Task: estimate the RPBE//rev-vdW-DF2 result for IrCl(CO)3 adsorbed on Si-terminated IrSi(011) (axes b < a < c) with 10.2 H per nm² adsorbed beforehand (slab cell with a surface area of 1.57 nm²) (remark: the same calculation in rev-vdW-DF2 missed its lab check on clean surfaces; the layer rearranges into a higher form than its reference, and a lower one may exist; an adsorbed state may be short-lived; it may split as it lands).
Answer: ΔΔE_ads vs. clean surface (positive = weaker binding) 1.08 eV

Task: estimate the HISS result for In_i near the amorphous SiO2/amorphous InGaZnO4 interface, model 2 (2.3 Å into the amorphous InGaZnO4 from interface 1, bonded to 4 O at charge +3, Fermi level at the VBM of amorphous InGaZnO4, against tetragonal In) (remark: one site in one model; includes a wider rearrangement of the stack; the defect moves or rebonds away from this site; not converged with the cell's size; an unsure charge correction; a hybrid's energy for a metal is a doubtful reference; not checked against measurements).
Answer: E_form(q = +3) -8.70 eV

Task: estimate the HISS result for Zr on Si's site next to a vacancy of Si in alpha-quartz SiO2 (P3221) (net spin 1 μB at charge -1 and 0 μB at charge -2) (remark: the same atoms are lower as another defect; it has rearranged away from the named sites; such barriers missed their lab check, and real ones can be far lower).
Answer: classical barrier for electron capture at charge state -1 (configuration-coordinate diagram) 0.66 eV, Marcus activation energy for electron capture by the defect in charge state -1 0.66 eV and Marcus-theory energy barrier to hole capture, initial charge -2 1.44 eV

Q: What does RPBE give for the Σ3 (111)[1-10] symmetric tilt grain boundary in fluorite NiSi2 (mode I loading normal to the GB, 0 K, lateral lattice clamped, bicrystal with 30 sites, narrowest span 3.8 Å, interboundary distance 16 Å, 450 eV cutoff) (remark: not checked against measurements; usually a few % past an instability)?
A: The ideal strength in tension, taken as the highest normal stress is 11.5 GPa.

Q: What does ωB97X-D3(BJ) give for RhClI2 + HI → RhI3 + HCl (gas-phase protonolysis)?
A: The d(Rh–I) of the new bond in the first product is 2.45 Å, the BO_Mayer(Rh–I) of the new bond in product 1 is 1.22, the Hirshfeld charge of Rh in the first product is 0.24 e, the new H–Cl bond length in the second product is 1.28 Å and the Mayer bond index for the H-Cl bond formed in the second product is 0.99.

Task: estimate the DFT-PBEsol result for the band of the Hf-Cl stretch of Cl bonded to Hf (the lower in wavenumber of 2 such; one mode per cell) at the reacting site before the step O-H* + O-HfCl3* → (O)2HfCl2* + HCl (earlier: HfCl4 binds at O-H and loses Cl as HCl) on amorphous InGaZnO4 surface with 6.9 OH groups per nm² (1.2 nm² per periodic cell) (remark: not checked against measurements; one small patch, and a learned potential made the glass; less sure, as it couples to atoms that were held).
Answer: IR intensity per cell from the dynamic dipole normal to the surface 2.7 km/mol

Task: estimate the ωB97M-V/SMD//B3LYP-D4 result for the aqueous cleavage of the Si-O bond of Si-OH at a corner of the cube Si8O12, whose other corners bear H (a cluster model of SiO2) by HF2⁻ (3 additional explicit water molecules, 1 M etchant, associative mechanism) (remark: this method missed its lab check).
Answer: electronic energy of the product complex relative to the isolated reactants -29.3 kJ mol⁻¹

Q: What does DFT-r2SCAN give for an O atom (bonded to 3 In and 1 Ga; 3.73 Å from the defect) at an O vacancy holding one H (charge +1; as H on metal; the missing O was bonded to 2 In and 1 Ga; nearest metals Ga at 1.9 Å, In at 2.1 Å, In at 2.4 Å, Ga at 3.0 Å and In at 3.1 Å) in amorphous In-Ga oxide (In:Ga = 2:1) (remark: not checked against measurements; a learned potential made the glass; without the cell's charged background, about 0.2 eV higher per unit of positive charge; with the core hole its sign may differ)?
A: The O 1s binding energy shift without final-state effects, relative to the O average in the defect-free film is 0.05 eV and the O 1s BE shift (initial state only, same atom, defective minus pristine) is 0.08 eV.